Simulation summary

At the r²SCAN level, Li_Ga–Sn_Ga in wurtzite GaN (charge -1, Cs symmetry) shows an average Li–N bond length over 4 bonds to the defect Li of 2.017 Å and a total spin magnetic moment of 0 μB.